Formula & Symmetry & Theory & m*$_{DOS}$ (electrons) [m_e] & Conduction band effective density of states N$_c$ at 300 K [per cm³] & Energy offset of the second conduction band from the first [eV] & Valence-band hole effective mass [m_e] & Hole density-of-states effective mass [m_e] & VB effective density of states at 300 K [per cm³] \\
\hline
C10H8O4N6 & P-1 & r²SCAN+rVV10 & 4.0 & 2e+20 & 0.21 & 6.6 & 6.6 & 4.2e+20 \\